Simulation summary

| compound | symmetry | functional | result |
|---|---|---|---|
| Sr2ZrSnO6 | C2/m | r²SCAN+D3(BJ)-ATM | conduction-band effective mass 0.53 m_0 |
| Pb4Hg2Se5Te | P-3m1 | MACE-MPA-0 (machine-learned potential) | ΔH_f -0.4 eV/atom |